DFT results

Q: What does PBE give for GeHfNbO8Zr in P222?
A: The ΔE_mix vs. P422 HfZrNb2O8 and P422 HfZrGe2O8 is -37.96 meV per atom.